DFT results

Compound & Case & Method & Largest spin moment on one atom [μB] & Energy relative to the unstrained cell [meV/atom] & Uniaxial stress, positive in tension [GPa] & experiment \\
\hline
spinel Ni2GeO4 & uniaxial [110] strain of -1.5% & HSE06 & 1.710 & 1.833 & -3.811 & unstrained Ni2GeO4 (cubic, Fd-3m): ordered moment 2.2 μB (for Ni, 4.2 K) \\